First-principles data

* tetragonal GaBe₂CuS₄ (space group I4̄), (110) surface: DFT-r2SCAN H₂O adsorption energy E_ads from the exchange-correlation functional used in this trial -1.47 eV